Crystal, Case, Functional, Remark, Result
nitrogen-containing SiO₂ on the ±(0001) surfaces of 4H-SiC, N atom (bonded to 3 Si at 1.71 to 1.89 Å; 2.4 Å from the defect's centre; 1.1 Å into the amorphous SiO2 from the interface at the Si face (0001) of 4H-SiC) at interstitial H (charge -1; 2.1 Å into the amorphous SiO2 from the interface at the Si face (0001) of 4H-SiC) in a stack, r²SCAN ΔSCF on HSE06 geometries, atoms' shifts narrowly missed their lab check; one small model of the interface, "N 1s BE (vs. 4H-SiC VBM, calibrated to one measured line) 394.77 eV"
monoclinic-phase HfO₂(001) capacitor with Ti₃AlC(001) electrodes, added N atom (bonded to 6 Ti at 2.00 to 2.08 Å; 2.1 Å into the electrode from the electrode's outer plane) at N on C's site (2.1 Å into the electrode from the electrode's outer plane) in a stack, PBEsol ΔSCF on r²SCAN geometries, atoms' shifts narrowly missed their lab check; one small model of the interface; the stack's own moments are left out, Fermi-level-referenced N 1s binding energy (calibrated with one measured line) 397.50 eV
bare anatase TiO2(101), "N atom (bonded to 3 Si) of intact adsorbed trisilylamine, coverage 0.86 per nm²", r²SCAN ΔSCF on r²SCAN+rVV10 geometries, "its lab check passed, but had no case like this; at best metastable, as a reacted form is lower", "N 1s binding energy (referenced to the vacuum level of the adsorbate-free surface, calibrated to one measured line) 403.55 eV"
"hydroxylated monoclinic ZrO2(-111), with 4.5 bridging OH per nm²", "N atom (bonded to 2 C and Hf; one of 2 alike) of intact adsorbed Hf(NEtMe)4, coverage 0.75 per nm²", r²SCAN ΔSCF on r²SCAN+rVV10 geometries, "its lab check passed, but had no case like this; at best metastable, as a reacted form is lower; a bond of the surface opens", "N 1s binding energy (referenced to the vacuum level of the adsorbate-free surface, calibrated to one measured line) 401.78 eV"
a-HfO₂/a-SiO₂ between TiN(001) electrodes with 1.7 extra O atoms per nm², N atom (bonded to 6 Ti at 2.07 to 2.12 Å; 3.0 Å from the defect's centre; 2.1 Å into the electrode from the electrode's outer plane against the amorphous HfO2) at an N vacancy (4.2 Å into the electrode from the electrode's outer plane against the amorphous HfO2) in a stack, LAK ΔSCF on r²SCAN geometries, "atoms' shifts narrowly missed their lab check; one small model of the interface; the stack has a lower, rebuilt form", Fermi-level-referenced N 1s binding energy (calibrated with one measured line) 397.27 eV; N 1s XPS chemical shift from the mean line of the electrode interior in the defect-free stack 0.15 eV
Al₂O₃/Ge(001), added N atom (bonded to 3 Ge at 1.91 to 1.92 Å; 1.2 Å into the Ge from the interface) at a Ge dangling bond (backed by three Ge) with N in place of the Ge (charge -1; spin moment 1 μB; 1.2 Å into the Ge from the interface) in a stack, r²SCAN ΔSCF on HSE06 geometries, atoms' shifts narrowly missed their lab check; one small model of the interface; the mean of any spin-split line, "N 1s peak position in binding energy (zero at the Ge VBM, one-point experimental calibration) 396.67 eV"
clean (110) surface of tungsten, "N atom (bonded to 2 C and Hf) of intact adsorbed Hf(NEtMe)4, 0.67 nm⁻² coverage", RPBE ΔSCF on r²SCAN+rVV10 geometries, "its lab check passed, but had no case like this; the hole is probably overscreened in this small cell; a charge-transfer final state, so the main line may lie higher", "N 1s BE (vs. E_F, one-point calibration to experiment) 398.11 eV"
orthorhombic Hf0.5Zr0.5O2 between TiN(111) electrodes with 5.6 more O per nm², N atom (bonded to 5 Ti at 1.98 to 2.12 Å; 2.2 Å from the defect's centre; 1.0 Å into the electrode from the electrode's outer plane that the polarization points towards) at a Ti vacancy (2.3 Å into the electrode from the electrode's outer plane that the polarization points towards) in a stack, PBEsol ΔSCF on r²SCAN geometries, atoms' shifts narrowly missed their lab check; one small model of the interface; the oxide has a head-to-head domain wall, Fermi-level-referenced N 1s binding energy (calibrated with one measured line) 397.25 eV; N 1s XPS chemical shift from the mean line of the electrode interior in the defect-free stack 0.02 eV; ΔE_init(N 1s) relative to the mean binding energy inside the electrode of the defect-free cell -0.07 eV; N 1s final-state shift vs. the mean peak position in the electrode interior in the absence of the defect 0.09 eV
"bare, unpassivated NiSi(010) (space group No. 62, Pnma setting, b shortest)", "N atom (bonded to H and 2 Si, and to Si of the surface) of intact adsorbed SiMe3(NHSiMe3), 0.44 nm⁻² coverage", PBEsol ΔSCF on r²SCAN+rVV10 geometries, "its lab check passed, but had no case like this; the thin slab distorts; the surface is metastable, as it has a lower form; at best metastable, as a reacted form is lower", "N 1s BE (vs. E_F, one-point calibration to experiment) 399.49 eV"
"Si₃N₄(0001) (β phase, OH: 6.0 nm⁻², NH: 6.0 nm⁻²)", "N atom (in C12H33HfN4; bonded to H, 2 C and Hf) of reacted Hf(NEtMe)4 (turned into C12H33HfN4 (with H from the slab, on O)), 0.67 nm⁻² coverage", r²SCAN ΔSCF on r²SCAN+rVV10 geometries, "its lab check passed, but had no case like this; the surface is metastable, as it has a lower form; other products may be lower", "N 1s binding energy (referenced to the vacuum level of the adsorbate-free surface, calibrated to one measured line) 405.52 eV; N 1s CLS relative to the substrate component 2.69 eV; N 1s BE shift from the substrate line (initial-state part only) 1.97 eV; N 1s final-state shift vs. the substrate line 0.72 eV"
clean (001)-oriented monoclinic HfO₂ surface, "N atom (in C10H30N5Ta; bonded to 2 C and Ta, and to Hf of the surface; N-C 1.47 Å, N-Ta 2.32 Å, N-surface Hf 2.16 Å) of reacted Ta(NMe2)5 (split into C8H24N4Ta (on Hf and O) and C2H6N (on Hf)), 0.95 nm⁻² coverage", r²SCAN ΔSCF on r²SCAN+rVV10 geometries, "its lab check passed, but had no case like this; the surface is metastable, as it has a lower form; includes a rearrangement of the slab; other products may be lower", "N 1s binding energy (referenced to the vacuum level of the adsorbate-free surface, calibrated to one measured line) 403.55 eV"
"hydroxylated α-cristobalite SiO₂(101) (single silanols, 4.9 OH/nm²)", "N atom (in a molecule with no bond to the surface; bonded to 2 C and Mo; accepting an H bond from O; one of 2 alike) of intact adsorbed Mo(NtBu)2(NMe2)2, 0.61 nm⁻² coverage", PBEsol ΔSCF on r²SCAN+rVV10 geometries, "its lab check passed, but had no case like this", "N 1s binding energy (referenced to the vacuum level of the adsorbate-free surface, calibrated to one measured line) 404.08 eV"